When thermal ALD of Cu on Cu(111) from Cu(P(CH3)3)Cp, then (CH3)2NNH2 (doses: 10 Pa for 2 s then 100 Pa for 10 s, with 5 s purges) is calculated with a mean-field microkinetic model on rev-vdW-DF2 (worse than guessing on published processes) (remark: this model missed its lab check; the precursor already loosens a ligand as it lands; the model has no sink for the precursor's carbon, so any that stays limits growth; no growth of Cu, with solid C favoured; that may be false, as this functional puts deposition too far uphill), the net Cu growth per cycle (200 °C) is 0.00 atoms/nm².